Relaxed structures from a DFT study of these cases:
- N on O's site with added H near the interface of amorphous Al2O3 on amorphous InGaZnO4
- N on O's site near the interface of amorphous Al2O3 on amorphous InGaZnO4

They can include metastable forms and reference structures, such as a clean host or a free molecule. Learned potentials proposed many of the starting structures, and made any amorphous part.

A periodic cell (Al52Ga20HIn20NO157Zn20, charge +5, net moment 1 μB), relaxed in r2SCAN:
271
Lattice="11 0 0 0 11 0 0 0 25.6374" pbc="T T T"
Ga 8.36 3.673 0.129
O 0.337 10.179 0.084
O 7.473 9.487 0.218
In 2.577 3.771 0.478
Zn 3.613 0.478 0.656
O 5.678 7.088 0.673
Zn 6.896 0.288 0.773
In 9.395 9.334 0.895
Ga 5.685 5.169 1.01
O 8.999 5.289 1.014
In 3.542 7.511 1.025
In 10.865 6.303 1.093
O 1.345 7.881 1.122
O 5.819 3.171 1.153
Zn 10.958 2.52 1.31
O 3.804 5.238 1.439
O 9.104 2.648 1.517
O 3.285 9.801 1.585
Zn 1.369 9.89 1.779
O 3.422 2.068 1.885
O 1.288 3.629 2.263
O 8.744 10.759 2.347
O 5.713 0.345 2.422
O 0.758 0.935 2.352
O 9.353 7.707 2.378
Zn 8.097 6.176 2.462
Ga 5.332 2.174 2.59
O 6.318 5.501 2.83
O 4.057 7.511 3.062
Ga 10.271 0.229 3.228
Ga 2.147 1.902 3.253
Zn 4.122 4.788 3.343
O 0.6 6.415 3.251
Zn 8.867 2.908 3.37
In 4.165 9.833 3.445
O 0.233 9.602 3.503
O 7.157 2.162 3.739
Ga 0.895 4.608 3.784
Ga 10.484 7.87 3.826
Zn 2.368 7.134 3.943
In 7.193 10.934 4.007
O 4.735 3.096 4.113
In 5.868 7.18 4.182
O 2.92 0.472 4.328
O 5.948 9.26 4.278
O 10.011 4.27 4.372
O 2.596 5.279 4.543
O 9.869 1.383 4.57
O 1.521 2.921 4.748
O 7.836 6.75 4.866
O 2.665 8.806 4.856
Zn 1.443 10.267 5.002
Ga 6.219 2.695 5.283
O 8.487 10.016 5.435
Zn 10.804 2.886 5.64
O 10.475 7.675 5.621
O 5.915 0.893 5.734
In 8.61 5.056 5.799
Zn 3.871 0.885 6.036
O 4.923 6.973 6.041
In 2.645 4.037 6.289
O 4.918 4.281 6.291
O 7.496 3.434 6.406
In 8.561 8.136 6.411
In 9.675 0.364 6.481
In 3.5 8.335 6.673
O 0.594 10.575 6.667
Zn 0.184 6.395 6.999
O 0.757 4.534 7.076
O 3.295 2.305 7.189
O 9.969 2.331 7.237
O 4.2 10.311 7.191
N 5.117 4.733 7.436
O 9.151 6.209 7.474
In 6.347 10.738 7.533
O 1.583 7.688 7.572
Zn 5.777 7.07 7.733
O 7.065 8.611 7.794
Ga 0.797 9.359 8.011
O 8.316 0.331 8.076
O 4.042 4.993 8.05
In 7.941 2.489 8.356
O 5.907 1.809 8.56
O 4.218 8.156 8.688
In 0.198 3.165 8.751
O 10.144 9.095 8.802
Ga 3.929 2.381 8.929
Ga 3.961 10.038 9.115
Zn 8.438 5.627 9.239
O 6.36 6.248 9.405
O 2.029 9.698 9.361
O 9.19 3.844 9.479
Zn 2.396 7.559 9.459
O 2.139 3.256 9.593
O 3.659 0.764 9.729
O 0.047 1.229 9.69
O 5.862 10.185 9.676
In 6.843 8.351 10.023
In 9.463 10.961 9.955
Zn 1.769 0.5 10.227
O 4.828 3.604 10.262
Zn 6.134 1.048 10.426
Ga 4.991 5.457 10.442
Ga 10.245 8.017 10.361
O 8.083 1.464 10.494
O 0.749 7.013 10.504
O 8.594 7.158 10.48
O 3.509 6.592 10.726
H 4.832 3.146 11.124
Ga 1.92 3.193 11.445
O 9.948 9.504 11.452
In 9.22 2.798 11.628
O 2.08 1.437 11.884
O 0.151 3.734 11.958
Ga 4.422 7.646 12.05
O 3.48 9.394 11.95
O 5.624 6.023 12.127
O 6.04 8.621 12.051
O 5.327 1.315 12.155
In 1.7 6.155 12.152
Zn 7.745 6.295 12.25
O 2.897 4.443 12.34
O 8.33 4.508 12.428
Zn 4.982 10.473 12.539
O 10.094 1.211 12.858
Ga 0.897 1.178 13.226
Ga 9.886 9.015 13.235
O 8.391 7.834 13.315
Zn 4.396 4.881 13.448
O 3.202 7.241 13.402
Ga 2.295 9.126 13.364
O 0.6 8.151 13.458
Ga 5.981 2.043 13.681
O 7.807 2.199 13.822
Al 10.985 3.962 13.795
O 0.559 5.589 13.807
O 5.925 3.863 13.933
Ga 6.806 8.545 13.906
O 1.459 10.663 14.006
Al 7.824 4.043 14.078
O 6.271 10.281 14.113
O 1.035 2.658 14.307
O 9.563 9.979 14.719
O 9.528 3.829 14.819
In 9.276 1.097 14.877
Al 0.581 6.967 14.861
O 7.507 5.608 14.984
O 3.167 9.196 15.06
O 5.72 7.636 15.199
O 4.166 5.701 15.32
O 5.322 1.492 15.352
Al 3.691 7.495 15.36
Al 2.01 10.399 15.733
Al 6.184 10.992 15.731
O 3.082 3.422 15.813
Al 5.877 5.689 15.801
O 2.023 6.775 15.782
O 10.18 7.263 15.805
Al 1.397 2.544 16.098
Al 2.498 5.051 16.144
Al 8.578 6.521 16.14
O 7.834 0.293 16.276
O 2.253 1.018 16.275
O 8.119 8.316 16.296
Al 9.817 9.02 16.252
O 10.569 1.896 16.436
Al 4.609 2.789 16.393
O 0.728 4.279 16.449
O 0.531 9.613 16.392
Al 9.887 3.602 16.694
O 5.791 4.112 16.745
O 5.511 9.786 16.803
Al 6.48 8.251 16.935
O 8.107 2.779 17.211
O 8.929 5.118 17.192
O 6.726 6.418 17.316
O 3.998 7.685 17.291
Al 7.322 4.274 17.628
O 2.732 10.168 17.646
Al 7.927 1.155 17.809
O 4.303 1.933 17.88
O 2.633 5.23 17.894
Al 4.197 9.331 17.863
Al 2.652 1.065 18.123
O 1.544 2.525 18.124
Al 1 9.578 18.095
Al 2.763 6.899 18.339
O 10.14 9.074 18.45
Al 1.153 4.321 18.498
O 10.288 3.476 18.584
O 1.391 7.962 18.614
O 6.497 0.535 18.651
Al 10.915 1.791 18.741
O 6.751 8.506 18.706
O 9.35 0.812 18.784
O 0.87 0.167 18.89
O 0.114 5.73 18.906
Al 7.229 6.794 19.132
O 7.481 4.723 19.335
Al 9.473 5.019 19.298
Al 10.707 7.408 19.283
Al 5.104 1.508 19.409
O 8.955 6.822 19.361
O 4.564 9.358 19.629
Al 9.497 10.275 19.623
O 3.387 0.855 19.846
Al 6.408 9.975 19.771
O 3.491 6.777 19.933
O 1.893 4.259 20.265
O 5.968 6.403 20.321
O 5.92 2.836 20.372
O 8.023 10.128 20.505
O 0.473 1.875 20.566
Al 6.122 4.649 20.732
Al 4.851 7.761 20.717
Al 0.991 0.185 20.763
O 5.606 0.36 20.88
Al 3.81 10.465 20.939
Al 2.966 5.473 20.985
O 0.131 7.465 21.012
O 2.105 9.813 20.956
O 9.738 4.721 21.085
O 10.487 10.321 21.055
Al 1.383 3.05 21.431
O 6.178 8.773 21.454
O 4.389 4.597 21.607
Al 6.47 1.731 21.694
Al 1.716 8.138 21.766
Al 0.143 5.765 21.87
O 3.645 8.229 22.003
O 1.913 6.296 22.13
Al 7.6 9.506 22.094
O 8.163 2.177 22.164
Al 8.736 3.915 22.309
O 7.163 4.782 22.257
O 2.787 2.402 22.372
O 0.646 4.034 22.644
O 3.964 10.873 22.75
O 0.988 0.424 22.814
Al 10.517 10.014 22.777
Al 4.149 3.404 22.888
O 9.048 8.888 22.891
O 5.601 2.393 23.105
O 7.061 10.973 23.099
Al 2.637 0.868 23.247
O 0.779 8.809 23.258
O 10.231 5.988 23.385
Al 4.147 7.817 23.61
Al 8.329 1.216 23.683
Al 6.604 5.684 23.683
O 5.045 6.359 23.651
Al 9.332 7.385 23.812
Al 5.391 10.71 23.783
O 9.797 0.298 23.943
O 9.238 3.694 24.059
Al 10.982 4.16 24.235
O 7.627 7.06 24.234
O 5.347 9.017 24.269
Al 0.485 0.748 24.645
O 4.045 3.454 24.673
O 2.821 7.995 24.747
O 2.306 0.785 24.939
Al 5.728 2.61 24.998
Al 1.068 8.498 24.999
O 7.513 1.895 25.118
O 0.384 2.493 25.072
O 6.684 4.516 25.059
O 5.237 0.762 25.218
Al 6.557 8.133 25.212
O 10.251 7.847 25.269
O 0.945 5.016 25.477

A periodic cell (Al52Ga20HIn20NO157Zn20, charge +5, net moment 1 μB), relaxed in r2SCAN:
271
Lattice="11 0 0 0 11 0 0 0 25.6374" pbc="T T T"
Ga 8.397 3.634 0.153
O 0.33 10.163 0.162
O 7.534 9.51 0.281
In 2.567 3.885 0.425
Zn 3.6 0.466 0.624
Zn 6.883 0.286 0.75
O 5.737 7.16 0.707
Ga 5.8 5.262 0.965
In 3.59 7.499 1.021
In 9.429 9.254 1.01
O 9.055 5.177 1.141
O 5.828 3.184 1.176
In 10.97 6.179 1.178
O 1.399 7.815 1.156
Zn 10.983 2.755 1.438
O 3.897 5.283 1.371
O 9.105 2.493 1.499
O 3.299 9.835 1.62
O 3.344 2.136 1.799
Zn 1.397 9.808 1.788
O 0.941 4.324 2.161
O 0.739 1.088 2.327
O 5.73 0.318 2.429
O 9.515 7.594 2.447
Ga 5.293 2.126 2.541
O 8.828 10.642 2.57
O 6.383 5.488 2.833
Zn 8.428 5.841 2.884
O 4.23 7.611 3.053
Ga 2.264 1.694 3.226
Zn 4.491 4.793 3.225
Ga 10.354 0.339 3.295
Zn 8.689 2.931 3.267
In 4.303 9.806 3.423
O 0.375 9.712 3.519
O 0.833 6.665 3.575
O 7.025 2.173 3.751
Ga 1.14 4.854 3.918
Ga 10.567 8 3.888
Zn 2.606 7.25 4.046
O 4.489 2.948 4.09
In 6.08 7.245 4.125
In 7.299 10.974 4.136
O 3.01 0.373 4.328
O 9.381 4.365 4.347
O 1.507 2.868 4.421
O 3.071 5.327 4.423
O 6.062 9.296 4.355
O 9.851 1.423 4.676
O 7.961 6.843 4.902
O 2.977 8.817 5.081
Zn 1.553 10.098 5.095
Ga 6.004 2.673 5.231
Zn 10.681 3.139 5.442
H 4.32 6.113 5.616
O 10.572 8.099 5.679
O 6.006 0.912 5.797
In 2.863 3.724 5.751
O 6.152 4.369 5.817
O 0.875 4.798 5.858
O 8.341 10.238 5.88
Zn 4.013 0.623 6.008
In 8.277 5.05 5.993
O 4.954 6.731 6.03
In 9.839 0.505 6.705
Zn 0.329 6.5 6.67
In 8.722 8.2 6.672
O 0.733 10.652 6.703
O 3.69 2.339 6.949
In 3.79 8.254 6.938
O 10.126 2.585 7.225
O 9.479 6.208 7.349
O 4.391 10.256 7.287
O 1.734 7.655 7.512
N 3.465 4.984 7.648
Zn 5.832 5.175 7.606
In 6.656 10.639 7.555
O 6.955 8.517 7.692
O 7.613 4.354 7.903
Ga 0.779 9.262 7.907
O 8.538 0.434 8.358
O 2.628 5.329 8.359
O 10.074 8.846 8.474
O 6.133 1.644 8.558
Ga 4.409 2.193 8.634
In 8.062 2.494 8.706
In 0.181 2.936 9.024
O 4.191 8.215 9.009
Zn 8.764 5.46 9.082
Ga 4.016 10.084 9.202
O 5.676 5.942 9.31
O 1.962 9.61 9.313
O 0.096 0.924 9.481
O 3.527 0.858 9.516
Zn 2.167 7.631 9.641
In 6.308 7.996 9.64
O 5.894 10.172 9.696
O 9.434 3.748 9.802
O 4.404 3.435 10
O 1.737 3.786 9.953
Ga 9.946 7.879 10.079
Zn 1.738 0.261 10.244
O 8.267 7.006 10.187
O 0.411 6.81 10.307
In 9.479 0.15 10.486
Zn 6.176 0.907 10.571
Ga 4.569 5.206 10.636
O 7.983 1.597 10.716
O 3.131 6.485 10.842
Ga 2.966 2.832 11.119
O 9.783 9.293 11.287
In 1.283 5.33 11.627
O 2.129 1.367 11.732
O 3.343 9.415 11.834
In 9.129 2.96 11.882
Zn 7.503 6.338 12.024
Ga 4.211 7.57 12.029
O 5.861 8.512 11.999
O 5.436 5.968 12.099
O 5.207 1.238 12.189
O 3.179 4.27 12.205
O 10.957 3.786 12.283
O 10.11 1.025 12.498
O 8.071 4.614 12.464
Zn 4.898 10.359 12.551
Ga 0.888 1.221 13.049
Ga 9.802 8.868 13.101
O 8.269 7.773 13.218
Ga 2.252 9.119 13.338
O 0.546 8.203 13.358
O 3.241 7.387 13.545
Zn 4.366 4.897 13.567
Ga 5.974 2.012 13.654
O 0.932 5.531 13.725
O 7.852 2.198 13.752
Ga 6.665 8.471 13.795
O 1.427 10.713 13.927
O 5.883 3.799 14.021
Al 0.075 4.037 14.107
Al 7.717 4.118 14.122
O 6.235 10.239 14.08
O 0.889 2.479 14.324
O 9.504 9.963 14.537
Al 0.709 6.97 14.644
In 9.294 1.061 14.839
O 9.428 3.904 14.844
O 7.418 5.626 15.076
O 3.129 9.296 15.088
O 5.328 1.484 15.345
O 5.732 7.665 15.261
O 4.124 5.738 15.358
Al 3.652 7.57 15.36
O 10.201 7.231 15.503
Al 1.927 10.446 15.675
Al 6.168 10.969 15.699
O 3.049 3.437 15.761
O 1.979 6.852 15.817
Al 5.811 5.777 15.916
Al 8.659 6.498 16.039
Al 9.835 8.975 15.998
Al 1.38 2.536 16.075
O 0.644 4.277 16.081
Al 2.428 5.087 16.07
O 7.825 0.317 16.238
O 2.218 1.022 16.288
Al 4.594 2.815 16.361
O 8.217 8.259 16.358
O 0.439 9.666 16.385
O 10.496 1.901 16.458
Al 9.804 3.613 16.69
O 5.736 4.152 16.797
O 5.534 9.793 16.827
Al 6.547 8.278 16.963
O 8.072 2.841 17.224
O 8.935 5.185 17.215
O 3.967 7.701 17.289
O 6.65 6.448 17.422
Al 7.286 4.355 17.643
O 2.695 10.18 17.677
Al 7.915 1.188 17.782
O 2.503 5.23 17.837
Al 4.171 9.347 17.844
O 4.273 1.954 17.856
Al 2.625 1.073 18.113
O 1.514 2.59 18.061
Al 0.949 9.591 18.101
Al 2.724 6.9 18.304
O 10.308 3.531 18.548
O 6.492 0.583 18.65
O 1.379 7.974 18.619
O 10.195 9.105 18.629
Al 10.889 1.815 18.695
Al 1.168 4.326 18.652
O 6.798 8.564 18.735
O 9.324 0.85 18.791
O 0.864 0.22 18.872
O 0.134 5.745 19.027
Al 7.238 6.847 19.168
Al 9.458 5.056 19.316
Al 10.705 7.458 19.348
Al 5.088 1.554 19.389
O 7.491 4.743 19.362
O 8.961 6.843 19.412
O 4.561 9.384 19.626
Al 9.483 10.329 19.675
O 3.369 0.902 19.843
Al 6.405 10.023 19.777
O 3.504 6.762 19.894
O 1.98 4.233 20.298
O 5.906 2.871 20.377
O 5.985 6.441 20.363
O 0.485 1.922 20.538
O 8.004 10.195 20.547
Al 0.978 0.224 20.741
Al 6.141 4.682 20.748
Al 4.843 7.793 20.703
O 5.586 0.397 20.879
Al 3.804 10.513 20.924
Al 2.995 5.505 21.009
O 2.096 9.858 20.988
O 9.734 4.723 21.092
O 0.111 7.516 21.076
O 10.466 10.415 21.111
Al 1.405 3.045 21.457
O 6.165 8.809 21.48
Al 6.478 1.756 21.681
O 4.411 4.633 21.651
Al 1.704 8.166 21.799
Al 0.126 5.789 21.862
O 3.636 8.211 22.008
O 1.897 6.307 22.118
Al 7.605 9.525 22.117
O 8.167 2.199 22.172
Al 8.75 3.93 22.329
O 7.176 4.799 22.282
O 2.796 2.399 22.401
O 0.636 4.04 22.626
Al 10.538 10.087 22.829
O 3.953 10.877 22.756
O 0.951 0.478 22.858
Al 4.164 3.403 22.891
O 9.063 8.94 22.939
O 5.61 2.387 23.11
O 7.073 10.998 23.117
Al 2.611 0.856 23.26
O 0.781 8.84 23.303
O 10.2 5.987 23.376
Al 4.178 7.863 23.621
Al 8.333 1.246 23.696
Al 6.634 5.723 23.694
O 5.075 6.404 23.72
Al 9.37 7.42 23.84
Al 5.396 10.748 23.766
O 9.804 0.358 24.028
O 9.269 3.674 24.082
Al 0.003 4.21 24.219
O 7.66 7.094 24.254
O 5.386 9.062 24.286
Al 0.475 0.807 24.743
O 4.067 3.47 24.673
O 2.853 8.05 24.766
O 2.287 0.769 24.951
Al 5.725 2.631 25.007
Al 1.072 8.463 25.032
O 7.493 1.917 25.124
O 6.732 4.544 25.075
O 5.233 0.777 25.227
O 0.453 2.588 25.182
Al 6.604 8.181 25.224
O 1.054 5.155 25.297
O 10.285 7.801 25.327

A periodic cell (Al52Ga20HIn20NO157Zn20, charge +6), relaxed in r2SCAN:
271
Lattice="11 0 0 0 11 0 0 0 25.6374" pbc="T T T"
Ga 8.39 3.631 0.163
O 0.324 10.148 0.16
O 7.532 9.515 0.286
In 2.575 3.89 0.444
Zn 3.597 0.463 0.624
O 5.73 7.162 0.716
Zn 6.883 0.291 0.753
Ga 5.801 5.263 0.973
In 3.581 7.5 1.028
In 9.424 9.244 1.02
O 5.825 3.186 1.181
O 9.045 5.173 1.15
In 10.96 6.168 1.169
O 1.389 7.802 1.155
Zn 10.982 2.746 1.446
O 3.897 5.286 1.38
O 9.103 2.49 1.506
O 3.295 9.827 1.618
O 3.341 2.135 1.799
Zn 1.393 9.797 1.788
O 0.939 4.322 2.16
O 0.735 1.079 2.325
O 5.728 0.32 2.432
Ga 5.29 2.126 2.545
O 9.517 7.586 2.453
O 8.825 10.636 2.577
O 6.379 5.486 2.846
Zn 8.423 5.843 2.892
O 4.223 7.609 3.06
Ga 2.258 1.688 3.223
Zn 4.49 4.796 3.231
Ga 10.353 0.332 3.299
Zn 8.688 2.932 3.273
In 4.3 9.805 3.421
O 0.375 9.704 3.519
O 0.836 6.658 3.594
O 7.025 2.174 3.764
Ga 1.139 4.847 3.92
Ga 10.569 7.994 3.893
O 4.489 2.949 4.095
Zn 2.605 7.249 4.063
In 6.074 7.247 4.131
In 7.295 10.969 4.135
O 3.005 0.37 4.325
O 1.504 2.868 4.415
O 9.379 4.358 4.366
O 3.071 5.324 4.433
O 6.058 9.295 4.358
O 9.857 1.414 4.683
O 7.956 6.836 4.907
O 2.978 8.818 5.093
Zn 1.55 10.095 5.093
Ga 5.996 2.657 5.239
Zn 10.677 3.133 5.448
H 4.328 6.107 5.627
In 2.867 3.712 5.744
O 10.573 8.095 5.686
O 5.99 0.897 5.795
O 6.125 4.341 5.872
O 0.889 4.784 5.879
O 8.334 10.235 5.886
Zn 4.001 0.606 6.006
In 8.268 5.051 6.002
O 4.96 6.728 6.038
In 9.839 0.496 6.707
Zn 0.33 6.493 6.668
In 8.72 8.197 6.674
O 0.735 10.648 6.705
In 3.8 8.253 6.942
O 3.667 2.326 6.952
O 10.11 2.583 7.231
O 4.386 10.256 7.301
O 9.483 6.204 7.352
O 1.742 7.637 7.521
In 6.657 10.632 7.551
N 3.501 4.993 7.682
Zn 5.822 5.114 7.653
O 6.951 8.508 7.693
O 7.616 4.366 7.922
Ga 0.781 9.249 7.897
O 8.542 0.425 8.365
O 2.682 5.33 8.398
O 6.144 1.643 8.541
O 10.076 8.844 8.471
Ga 4.416 2.169 8.621
In 8.075 2.491 8.701
In 0.187 2.938 9.017
O 4.197 8.208 9.021
Zn 8.787 5.463 9.088
Ga 4.018 10.078 9.214
O 5.647 5.914 9.326
O 1.963 9.606 9.307
O 0.097 0.932 9.486
O 3.532 0.856 9.532
Zn 2.158 7.637 9.645
In 6.309 7.995 9.64
O 5.898 10.174 9.696
O 9.443 3.748 9.804
O 1.748 3.796 9.944
O 4.407 3.426 9.972
Ga 9.942 7.883 10.076
Zn 1.733 0.253 10.24
O 8.259 7.008 10.187
O 0.403 6.806 10.303
In 9.475 0.149 10.477
Zn 6.181 0.907 10.566
O 7.984 1.602 10.714
Ga 4.547 5.178 10.676
O 3.12 6.487 10.844
Ga 2.987 2.808 11.099
O 9.784 9.296 11.284
In 1.289 5.336 11.623
O 2.115 1.373 11.723
O 3.348 9.422 11.824
In 9.129 2.96 11.881
Zn 7.507 6.347 12.026
Ga 4.215 7.583 12.022
O 5.865 8.522 11.996
O 5.442 5.982 12.097
O 5.204 1.25 12.18
O 3.228 4.269 12.165
O 10.947 3.815 12.284
O 10.107 1.036 12.502
O 8.069 4.619 12.46
Zn 4.905 10.368 12.546
Ga 0.886 1.225 13.049
Ga 9.807 8.866 13.096
O 8.272 7.774 13.219
O 0.555 8.202 13.344
Ga 2.256 9.128 13.329
O 3.247 7.397 13.539
Ga 5.978 2.018 13.645
Zn 4.362 4.902 13.577
O 0.979 5.527 13.731
O 7.855 2.212 13.754
Ga 6.67 8.481 13.793
O 1.426 10.717 13.921
O 5.887 3.808 14.003
Al 0.082 4.052 14.11
Al 7.721 4.124 14.122
O 6.239 10.25 14.074
O 0.903 2.497 14.31
O 9.507 9.96 14.531
Al 0.727 6.976 14.634
In 9.292 1.055 14.828
O 9.433 3.934 14.839
O 7.418 5.63 15.077
O 3.135 9.306 15.079
O 5.331 1.494 15.337
O 5.738 7.674 15.259
O 4.126 5.748 15.354
Al 3.66 7.583 15.356
O 10.214 7.232 15.488
Al 1.931 10.452 15.667
Al 6.17 10.979 15.694
O 3.051 3.447 15.755
O 1.986 6.865 15.822
Al 5.812 5.79 15.916
Al 8.674 6.497 16.021
Al 9.842 8.975 15.991
Al 1.381 2.541 16.067
O 0.646 4.284 16.084
Al 2.428 5.095 16.064
O 7.828 0.326 16.233
O 2.22 1.028 16.282
O 10.495 1.911 16.434
Al 4.596 2.821 16.355
O 8.229 8.253 16.357
O 0.444 9.672 16.378
Al 9.803 3.62 16.682
O 5.737 4.16 16.787
O 5.543 9.8 16.825
Al 6.558 8.285 16.96
O 8.076 2.855 17.221
O 8.943 5.199 17.218
O 3.972 7.712 17.284
O 6.645 6.452 17.426
Al 7.285 4.37 17.635
O 2.7 10.186 17.674
Al 7.919 1.2 17.775
O 4.276 1.962 17.85
O 2.498 5.237 17.835
Al 4.179 9.357 17.841
Al 2.631 1.079 18.108
O 1.514 2.589 18.058
Al 0.954 9.602 18.093
Al 2.726 6.911 18.288
O 10.314 3.538 18.542
O 6.497 0.595 18.645
Al 1.17 4.321 18.641
O 1.371 7.975 18.605
O 10.191 9.111 18.615
Al 10.894 1.818 18.706
O 6.807 8.572 18.734
O 9.328 0.859 18.785
O 0.866 0.222 18.875
O 0.132 5.746 19.038
Al 7.233 6.853 19.166
Al 9.445 5.048 19.318
Al 10.698 7.468 19.312
Al 5.095 1.569 19.382
O 7.493 4.754 19.358
O 8.965 6.848 19.421
O 4.564 9.393 19.625
Al 9.481 10.334 19.667
O 3.371 0.918 19.838
Al 6.409 10.034 19.772
O 3.497 6.773 19.885
O 1.964 4.236 20.294
O 5.907 2.884 20.377
O 5.979 6.447 20.362
O 0.48 1.92 20.541
O 8.006 10.203 20.546
Al 0.981 0.22 20.746
Al 4.841 7.802 20.705
Al 6.14 4.689 20.752
O 5.588 0.409 20.873
Al 3.817 10.538 20.915
Al 2.995 5.505 20.986
O 0.131 7.504 21.05
O 2.112 9.86 20.983
O 9.729 4.707 21.086
O 10.477 10.387 21.099
Al 1.403 3.041 21.459
O 6.159 8.818 21.48
O 4.398 4.637 21.649
Al 6.475 1.768 21.683
Al 1.726 8.194 21.807
Al 0.101 5.757 21.873
O 3.631 8.186 22.019
O 1.865 6.314 22.077
Al 7.599 9.532 22.116
O 8.163 2.204 22.179
Al 8.744 3.936 22.343
O 7.173 4.808 22.285
O 2.791 2.4 22.405
O 0.633 4.04 22.631
O 3.956 10.878 22.749
O 0.952 0.47 22.844
Al 10.53 10.085 22.825
Al 4.158 3.409 22.897
O 9.059 8.937 22.927
O 5.607 2.398 23.111
O 7.068 10.999 23.12
Al 2.611 0.852 23.258
O 10.158 5.997 23.347
O 0.776 8.833 23.293
Al 4.178 7.855 23.634
Al 8.33 1.245 23.7
Al 6.627 5.724 23.703
O 5.061 6.389 23.727
Al 9.348 7.423 23.843
Al 5.393 10.746 23.77
O 9.803 0.352 24.019
O 9.271 3.667 24.09
Al 0.014 4.139 24.239
O 7.642 7.102 24.262
O 5.377 9.06 24.294
Al 0.474 0.781 24.748
O 4.06 3.469 24.679
O 2.841 8.035 24.764
O 2.284 0.744 24.947
Al 5.72 2.632 25.01
Al 1.061 8.453 25.031
O 7.49 1.916 25.129
O 6.731 4.544 25.081
O 5.229 0.779 25.228
O 0.445 2.555 25.185
Al 6.597 8.187 25.239
O 1.043 5.13 25.291
O 10.277 7.794 25.322
